First-principles data

Crystal & Space group & System & Method & Remark & Result \\
\hline
TiSn$_{2}$S$_{3}$Se$_{3}$ & P3m1 & - & r2SCAN+rVV10 & - & harmonic mean of the directional hole effective masses 0.240 mₑ \\
Sc$_{2}$GaAlO$_{6}$ & R3 & -3% biaxial strain in the (0001) plane & LDA & doubtful & harmonic mean of the directional hole effective masses 4.100 mₑ \\
Cd$_{2}$MgS$_{3}$ & I$\bar{4}$m2 & - & GGA-PBE & - & atomic volume 24.9 Å^3/atom \\
VReSe$_{4}$ & P$\bar{6}$m2 & - & PBE+D3(BJ) & - & DOS within ~0.2 eV of E$_{F}$ 0.784 states/eV per atom; spin polarisation near the Fermi level -4.72 %; maximum site-projected spin moment 0.476 μB \\